Simulation summary

[PET-MAD-S 1.6 (machine-learned potential)] SiSn (Pmma, no. 51), ε_biax = +1.5% in the (001) plane, all other strains zero: softest optical mode frequency at q = 0 (negative if unstable) = 78.03 1/cm
[PET-OMat-S+D3(BJ) (machine-learned potential)] MnCdCu4Si2Se8 (Pm, no. 6): softest optical mode frequency at q = 0 (negative if unstable) = 34.57 1/cm
[DFT (PBEsol)] ScInGaBN4 (P2/m, no. 10): softest optical mode frequency at q = 0 (negative if unstable) = -92.45 1/cm, average high-frequency dielectric constant = 7.120
[DFT (PBEsol)] CdHg2SeTe2 (P3m1): softest optical mode frequency at q = 0 (negative if unstable) = 20.69 1/cm
[PET-OMat-S (machine-learned potential)] TaRu2Al (P4/mmm): softest optical mode frequency at q = 0 (negative if unstable) = 126.7 1/cm
[r2SCAN meta-GGA] AuCd (P63/mmc, no. 194): softest optical mode frequency at q = 0 (negative if unstable) = 79.01 1/cm
[MACE-MPA-0 (machine-learned potential)] MnCu3 (Pm-3m, no. 221) (remark: not the ground state): softest optical mode frequency at q = 0 (negative if unstable) = 147.4 1/cm
[r2SCAN+D3(BJ)] InGaSe2 (R3m, no. 160): softest optical mode frequency at q = 0 (negative if unstable) = 50.65 1/cm